According to HSE06 on r2SCAN geometries, an In atom (bonded to 5 O; 2.76 Å from the defect) at interstitial H (charge -1; as a hydroxyl; nearest metals Zn at 2.3 Å, Ga at 2.3 Å, In at 2.6 Å, In at 2.8 Å and In at 2.8 Å) in amorphous InGaZnO4 of low density (4.75 g/cm³) (remark: such values missed their lab check, which had only other elements; a learned potential made the glass; it may ionize in a larger cell; metals trap two of the electrons, and in HSE06 such forms are almost never as stable as charge +1; includes a lasting rearrangement of the glass) has a ¹¹⁵In quadrupolar coupling constant C_Q of 234 MHz.